MACE-MPA-0 (machine-learned potential) gives IrCuAl2 [No. 123] a V/N of 13.4 Å³ per atom.

PET-OMat-S (machine-learned potential) predicts that TiCoNi2Al2 [Amm2] has a V/N of 12.6 Å³ per atom.

vdW-DF-C09 gives MgCd2ZnTe4 [Cm] a V/N of 32.9 Å³ per atom.

r2SCAN+D3(BJ) predicts that zinc-blende gallium antimonide [No. 216] has a V/N of 28.4 Å³ per atom.

PET-MAD-S 1.6 (machine-learned potential) predicts that ordered Si0.5Ge2.5Sb4 [No. 6] has a V/N of 31.6 Å³ per atom.

PET-OMat-S (machine-learned potential) gives BiRuFe2O6 [R3] (at 5 GPa) (remark: not the ground state) a V/N of 11.8 Å³ per atom.

GGA-PBE predicts that NbTiSi2 [No. 187] has a V/N of 15.6 Å³ per atom.

GGA-PBE predicts that K2TaSbO6 [No. 123] has a V/N of 13.0 Å³ per atom.